- In-Ga-O in the amorphous phase (In:Ga at. ratio 1:5), O atom (bonded to 1 In and 3 Ga; 3.59 Å from the defect) at an O vacancy (charge +2; the missing O was bonded to 1 In and 2 Ga; nearest metals Ga at 2.5 Å, In at 2.7 Å, In at 3.4 Å, Ga at 3.6 Å and Ga at 3.7 Å): DFT-r2SCAN (remark: not checked against measurements; a learned potential made the glass; includes a lasting rearrangement of the glass; without the cell's charged background, about 0.2 eV higher per unit of positive charge; with the core hole its sign may differ) initial-state O 1s core-level shift (CLS) from the mean O binding energy in the defect-free film 0.81 eV, initial-state oxygen 1s core-electron binding energy minus that of the same atom without the defect 0.22 eV
- amorphous Ga-Zn oxide (Ga:Zn = 1:2), O atom (bonded to 1 Ga and 3 Zn; 2.45 Å from the defect) at interstitial H (charge -1; as H on metal; nearest metals Zn at 1.7 Å, Zn at 1.7 Å, Zn at 2.6 Å, Ga at 2.7 Å and Zn at 2.7 Å): DFT-r2SCAN (remark: not checked against measurements; a learned potential made the glass; usually not the lowest form at this charge; without the cell's charged background, about 0.2 eV higher per unit of positive charge; with the core hole its sign may differ) initial-state O 1s core-level shift (CLS) from the mean O binding energy in the defect-free film -0.21 eV, initial-state oxygen 1s core-electron binding energy minus that of the same atom without the defect -0.51 eV
- Ga-Zn-O in the amorphous phase (Ga:Zn at. ratio 2:1), O atom (bonded to 2 Ga and 1 Zn; 3.08 Å from the defect) at interstitial H (charge -1; as H on metal; nearest metals Ga at 1.6 Å, Ga at 2.7 Å, Zn at 2.8 Å, Zn at 3.0 Å and Ga at 3.0 Å): DFT-r2SCAN (remark: not checked against measurements; a learned potential made the glass; usually not the lowest form at this charge; includes a lasting rearrangement of the glass; without the cell's charged background, about 0.2 eV higher per unit of positive charge; with the core hole its sign may differ) initial-state O 1s core-level shift (CLS) from the mean O binding energy in the defect-free film -0.24 eV, initial-state oxygen 1s core-electron binding energy minus that of the same atom without the defect 0.03 eV
- In-Zn-O in the amorphous phase (In:Zn at. ratio 2:1), O atom (neighbours Zn at 1.98 Å (which has 4 O), In at 2.09 Å (4 O), In at 2.18 Å (6 O), In at 2.23 Å (6 O); 3.18 Å from the defect) at an O vacancy holding one H (charge +1; as H on metal; the missing O was bonded to 3 In and 1 Zn; nearest metals In at 2.1 Å, Zn at 2.4 Å, In at 2.6 Å, In at 2.7 Å and In at 3.0 Å): DFT-r2SCAN (remark: not checked against measurements; a learned potential made the glass; includes a lasting rearrangement of the glass; without the cell's charged background, about 0.2 eV higher per unit of positive charge; with the core hole its sign may differ) initial-state O 1s core-level shift (CLS) from the mean O binding energy in the defect-free film 0.47 eV, initial-state oxygen 1s core-electron binding energy minus that of the same atom without the defect 0.99 eV
- amorphous form of Ga2O3, O atom (bonded to 3 Ga; 3.44 Å from the defect) at an O vacancy (charge 0; the missing O was bonded to 3 Ga; nearest metals Ga at 1.6 Å, Ga at 1.8 Å, Ga at 2.1 Å, Ga at 3.1 Å and Ga at 3.3 Å): DFT-r2SCAN (remark: not checked against measurements; a learned potential made the glass; with the core hole its sign may differ) initial-state O 1s core-level shift (CLS) from the mean O binding energy in the defect-free film 0.41 eV, initial-state oxygen 1s core-electron binding energy minus that of the same atom without the defect 0.18 eV
- Ga-Zn-O in the amorphous phase (Ga:Zn at. ratio 1:5), O atom (bonded to 1 Ga and 3 Zn; 3.41 Å from the defect) at an O vacancy (charge 0; the missing O was bonded to 2 Ga and 1 Zn; nearest metals Ga at 1.6 Å, Ga at 1.8 Å, Zn at 2.5 Å, Zn at 3.0 Å and Zn at 3.4 Å): DFT-r2SCAN (remark: not checked against measurements; a learned potential made the glass; with the core hole its sign may differ) initial-state O 1s core-level shift (CLS) from the mean O binding energy in the defect-free film 0.12 eV, initial-state oxygen 1s core-electron binding energy minus that of the same atom without the defect -0.12 eV
- In-Ga-O in the amorphous phase (In:Ga at. ratio 1:1), O atom (bonded to 1 In and 1 Ga; to 1 In and 2 Ga without the defect; 3.29 Å from the defect) at an O vacancy holding one H (charge +1; as H on metal; the missing O was bonded to 2 In and 1 Ga; nearest metals Ga at 1.7 Å, In at 2.2 Å, In at 2.3 Å, In at 3.6 Å and In at 3.7 Å): DFT-r2SCAN (remark: not checked against measurements; a learned potential made the glass; without the cell's charged background, about 0.2 eV higher per unit of positive charge; with the core hole its sign may differ) initial-state O 1s core-level shift (CLS) from the mean O binding energy in the defect-free film 0.04 eV, initial-state oxygen 1s core-electron binding energy minus that of the same atom without the defect 0.09 eV
- In-Ga-O in the amorphous phase (In:Ga at. ratio 1:2), O atom (bonded to 1 In and 2 Ga; 3.29 Å from the defect) at interstitial H (charge -1; as a hydroxyl; nearest metals Ga at 2.4 Å, In at 2.8 Å, Ga at 2.9 Å, Ga at 3.1 Å and Ga at 3.4 Å): DFT-r2SCAN (remark: not checked against measurements; a learned potential made the glass; metals trap two of the electrons, and in HSE06 such forms are almost never as stable as charge +1; without the cell's charged background, about 0.2 eV higher per unit of positive charge; with the core hole its sign may differ) initial-state O 1s core-level shift (CLS) from the mean O binding energy in the defect-free film -0.85 eV, initial-state oxygen 1s core-electron binding energy minus that of the same atom without the defect 0.01 eV
- a-In–Ga–Zn–O with cation ratio In:Ga:Zn = 1:1:2, O atom (bonded to 1 In, 1 Ga and 1 Zn; to 1 In, 1 Ga and 2 Zn without the defect; 1.48 Å from the defect) at interstitial H (charge -1; as a hydroxyl; nearest metals Ga at 2.3 Å, Ga at 2.4 Å, In at 2.8 Å, In at 2.8 Å and Zn at 2.9 Å): DFT-r2SCAN (remark: not checked against measurements; a learned potential made the glass; it may ionize in a larger cell; metals trap two of the electrons, and in HSE06 such forms are almost never as stable as charge +1; includes a lasting rearrangement of the glass; without the cell's charged background, about 0.2 eV higher per unit of positive charge; with the core hole its sign may differ) initial-state O 1s core-level shift (CLS) from the mean O binding energy in the defect-free film 0.06 eV, initial-state oxygen 1s core-electron binding energy minus that of the same atom without the defect -0.24 eV
- amorphous In-Ga oxide (In:Ga = 2:1), O atom (bonded to 3 In and 1 Ga; 3.64 Å from the defect) at an O vacancy holding two H (charge +2; as one H on metal and a hydroxyl; the missing O was bonded to 2 In and 2 Ga; nearest metals Ga at 1.9 Å, In at 2.2 Å, In at 2.3 Å, Ga at 3.3 Å and Ga at 3.5 Å): DFT-r2SCAN (remark: not checked against measurements; a learned potential made the glass; without the cell's charged background, about 0.2 eV higher per unit of positive charge; with the core hole its sign may differ) initial-state O 1s core-level shift (CLS) from the mean O binding energy in the defect-free film 0.41 eV, initial-state oxygen 1s core-electron binding energy minus that of the same atom without the defect 0.08 eV
- a-In–Ga–Zn–O with cation ratio In:Ga:Zn = 2:1:3, O atom (bonded to 2 Ga and 2 Zn; 3.98 Å from the defect) at an O vacancy holding one H (charge +1; as H on metal; the missing O was bonded to 1 In, 1 Ga and 1 Zn; nearest metals Zn at 1.9 Å, In at 2.2 Å, In at 3.0 Å, Zn at 3.1 Å and Zn at 3.1 Å): DFT-r2SCAN (remark: not checked against measurements; a learned potential made the glass; includes a lasting rearrangement of the glass; without the cell's charged background, about 0.2 eV higher per unit of positive charge; with the core hole its sign may differ) initial-state O 1s core-level shift (CLS) from the mean O binding energy in the defect-free film -0.18 eV, initial-state oxygen 1s core-electron binding energy minus that of the same atom without the defect 0.34 eV
- In-Zn-O in the amorphous phase (In:Zn at. ratio 5:1), O atom (bonded to 3 In; to 4 In without the defect; 3.34 Å from the defect) at an O vacancy (charge 0; the missing O was bonded to 3 In; nearest metals In at 1.8 Å, In at 1.9 Å, In at 2.4 Å, Zn at 3.0 Å and In at 3.8 Å): DFT-r2SCAN (remark: not checked against measurements; a learned potential made the glass; with the core hole its sign may differ) initial-state O 1s core-level shift (CLS) from the mean O binding energy in the defect-free film -0.20 eV, initial-state oxygen 1s core-electron binding energy minus that of the same atom without the defect -0.20 eV
- a-In–Ga–Zn–O with cation ratio In:Ga:Zn = 3:1:1, O atom (bonded to 4 In; 3.40 Å from the defect) at interstitial H (charge -1; as a hydroxyl; nearest metals Ga at 2.5 Å, In at 2.6 Å, In at 2.7 Å, Zn at 2.8 Å and In at 2.8 Å): DFT-r2SCAN (remark: not checked against measurements; a learned potential made the glass; it may ionize in a larger cell; metals trap two of the electrons, and in HSE06 such forms are almost never as stable as charge +1; without the cell's charged background, about 0.2 eV higher per unit of positive charge; with the core hole its sign may differ) initial-state O 1s core-level shift (CLS) from the mean O binding energy in the defect-free film -0.20 eV, initial-state oxygen 1s core-electron binding energy minus that of the same atom without the defect -0.60 eV
- amorphous In-Ga-Zn oxide (In:Ga:Zn = 1:3:6), O atom (bonded to 2 In and 1 Zn; 1.66 Å from the defect) at interstitial H (charge +1; as a hydroxyl; nearest metals Zn at 2.3 Å, Zn at 2.4 Å, Zn at 2.8 Å, Zn at 2.9 Å and In at 2.9 Å): DFT-r2SCAN (remark: not checked against measurements; a learned potential made the glass; without the cell's charged background, about 0.2 eV higher per unit of positive charge; with the core hole its sign may differ) initial-state O 1s core-level shift (CLS) from the mean O binding energy in the defect-free film 0.19 eV, initial-state oxygen 1s core-electron binding energy minus that of the same atom without the defect 0.37 eV
- melt-quenched amorphous InGaZnO4 (quench rate 270 K/ps), O atom (bonded to 1 In, 1 Ga and 1 Zn; to 2 Ga and 1 Zn without the defect; 3.00 Å from the defect) at an O vacancy with one H 2.7 Å away (charge -1; as H on metal; the missing O was bonded to 1 In, 1 Ga and 1 Zn; the metals nearest to the vacant site are In at 1.3 Å, Ga at 1.6 Å, Zn at 2.7 Å, In at 3.1 Å and Ga at 3.4 Å): DFT-r2SCAN (remark: not checked against measurements; a learned potential made the glass; metals trap two of the electrons, and in HSE06 such forms are almost never as stable as charge +1; without the cell's charged background, about 0.2 eV higher per unit of positive charge; with the core hole its sign may differ) initial-state O 1s core-level shift (CLS) from the mean O binding energy in the defect-free film -0.23 eV, initial-state oxygen 1s core-electron binding energy minus that of the same atom without the defect -0.33 eV
- Ga-Zn-O in the amorphous phase (Ga:Zn at. ratio 5:1), O atom (bonded to 3 Ga; 3.76 Å from the defect) at interstitial H (charge +1; as a hydroxyl; nearest metals Ga at 2.5 Å, Ga at 2.6 Å, Ga at 3.1 Å, Ga at 3.4 Å and Ga at 3.5 Å): DFT-r2SCAN (remark: not checked against measurements; a learned potential made the glass; without the cell's charged background, about 0.2 eV higher per unit of positive charge; with the core hole its sign may differ) initial-state O 1s core-level shift (CLS) from the mean O binding energy in the defect-free film 0.07 eV, initial-state oxygen 1s core-electron binding energy minus that of the same atom without the defect 0.27 eV